Compound & Symmetry & Theory & Volume per atom [Å³/atom] \\
\hline
TmEr$_2$Mn$_{13}$B$_2$ & Cmmm & DFT (PBE) & 13.3 \\